{"formula": "Mg2As2O7", "sg": "P21/c", "xc": "LDA", "shear modulus [GPa]": 61, "Young's modulus [GPa]": 153}
{"formula": "VMoO5", "sg": "Pnma", "xc": "r2SCAN", "shear modulus [GPa]": 36, "Young's modulus [GPa]": 88}
{"formula": "Ba2MoO3F4", "sg": "Cc", "xc": "r2SCAN", "shear modulus [GPa]": 28, "Young's modulus [GPa]": 73}
{"formula": "La4HfN5", "sg": "R-3m", "xc": "r2SCAN", "shear modulus [GPa]": 80, "Young's modulus [GPa]": 204}
{"formula": "Rh₆Pt₃Sn", "sg": "R3̄m", "xc": "r2SCAN", "shear modulus [GPa]": 94, "Young's modulus [GPa]": 250}
{"formula": "silicon carbide", "sg": "I4̄3d", "experiment": "SiC (phase not stated): shear modulus 170 GPa (polycrystal, 298 K); SiC (α, P63mc): Young's modulus 466 GPa (ceramic, sintered, Hexoloy)", "xc": "r2SCAN", "shear modulus [GPa]": 165, "Young's modulus [GPa]": 396}
{"formula": "CaNi9O10", "sg": "P4/mmm", "xc": "r²SCAN+U+rVV10", "shear modulus [GPa]": 105, "Young's modulus [GPa]": 268}
{"formula": "NaSr₄GdAg₆(AsO₄)₆", "sg": "P1̄", "xc": "r2SCAN", "shear modulus [GPa]": 26, "Young's modulus [GPa]": 71}
{"formula": "Ba₂Ir₃O₈", "sg": "C2/m", "xc": "r2SCAN", "shear modulus [GPa]": 34, "Young's modulus [GPa]": 94}
{"formula": "lead(IV) oxide", "sg": "P1̄", "xc": "r2SCAN", "shear modulus [GPa]": 36, "Young's modulus [GPa]": 91}
{"formula": "RbAlTi3O8", "sg": "Cm", "xc": "r2SCAN", "shear modulus [GPa]": 65, "Young's modulus [GPa]": 171}
{"formula": "K₂Sc₆Se₉", "sg": "P3̄1m", "xc": "r2SCAN", "shear modulus [GPa]": 27, "Young's modulus [GPa]": 67}